Computed values

Q: What does ωB97M-V//ωB97X-D3(BJ) give for gaseous SbCl2(OSiMe3) (name: dichloro(trimethylsiloxo)antimony)?
A: The Sb 5p character of the added electron's orbital in the geometry-optimised anion is 78 %, the Cl 3p character of the added electron's orbital in the geometry-optimised anion is 14 %, the O 2p character of the added electron's orbital in the geometry-optimised anion is 4 % and the r_rms (added-electron orbital, anion at its optimized geometry) is 1.9 angstrom.